{"compound": "CaLaIn4", "space_group": "F-43m", "method": "MACE-MPA-0 (machine-learned potential)", "remark": "without LO-TO splitting", "highest zone-center phonon frequency [cm-1]": 162}
{"compound": "Li2ZnGeS4", "space_group": "I-42m", "method": "SevenNet-l3i5 (machine-learned potential)", "shear modulus (Hill average) [GPa]": 18.81, "Young's modulus (Hill average) [GPa]": 49.42, "elastic constant C11 [GPa]": 61.99, "elastic constant C12 [GPa]": 42.13, "elastic constant C13 [GPa]": 32.83, "elastic constant C33 [GPa]": 59.35}
{"compound": "NbVRu₄Zn₂", "space_group": "P4/mmm", "method": "optPBE-vdW", "density of states within about 0.2 eV of the Fermi level [states/eV per atom]": 0.641}
{"compound": "H₃Se₂", "space_group": "P1", "method": "HSE06+D3(BJ)", "formation energy [eV/atom]": 0.00}
{"compound": "AlTi₂BiO₆", "space_group": "I4mm", "method": "PBEsol+DMFT", "calculated band gap [eV]": 0.00}
{"compound": "HfPd₂In", "space_group": "P4/mmm", "system": "+1.6% isotropic strain within the (001) plane", "method": "r²SCAN", "lowest optical phonon at the zone centre (negative if imaginary) [cm⁻¹]": 81.72}
{"compound": "PbSi₈C", "space_group": "R3m", "method": "HSE06", "formation energy [eV/atom]": 0.40}
{"compound": "Hg₃Bi₂S₂Cl₈", "space_group": "C2/m", "method": "rev-vdW-DF2", "remark": "doubtful", "hole mass (harmonic mean over directions) [m_e]": 3.281}